Calculated properties

MgGa2SiN4 in Pmn21, no. 31 by DFT-r2SCAN -> ε∞ (r2SCAN) 4.70
CaIn2P2 in P63/mmc, no. 194 by DFT-r2SCAN -> ε∞ (r2SCAN) 10.11